compound	symmetry	case	theory	result
NbVO4	Pmn21	2 + 2 superlattice	MACE-MPA-0 (machine-learned potential)	Hill shear modulus 60.28 GPa; E$_{Hill}$ 158.7 GPa; Poisson's ratio from the Hill-averaged bulk and shear moduli 0.317; longitudinal acoustic velocity (polycrystalline average) 6.761 km s⁻¹; transverse elastic wave velocity in the polycrystal 3.503 km s⁻¹; θ$_D$ from elastic constants 514.1 K
Al$_2$CoCu	P2$_1$, No. 4	-	PET-OMat-S (machine-learned potential)	Hill shear modulus 67.40 GPa; E$_{Hill}$ 173.7 GPa; maximum phonon frequency at Γ (simulation cell) 391.1 cm⁻¹; Poisson's ratio from the Hill-averaged bulk and shear moduli 0.289; longitudinal acoustic velocity (polycrystalline average) 6.273 km s⁻¹; transverse elastic wave velocity in the polycrystal 3.418 km s⁻¹
ordered PdGe$_{0.5}$Si$_{0.5}$	Pmn2$_1$, No. 31	-	PET-OMAD-S (machine-learned potential)	Hill shear modulus 53.95 GPa; E$_{Hill}$ 144.3 GPa; maximum phonon frequency at Γ (simulation cell) 361.3 cm⁻¹
NiPd	P-6m2, No. 187	1/1 superlattice	PET-OMat-S (machine-learned potential)	Hill shear modulus 55.27 GPa; E$_{Hill}$ 150.3 GPa; maximum phonon frequency at Γ (simulation cell) 245.1 cm⁻¹; Poisson's ratio from the Hill-averaged bulk and shear moduli 0.360; longitudinal acoustic velocity (polycrystalline average) 4.953 km s⁻¹; transverse elastic wave velocity in the polycrystal 2.317 km s⁻¹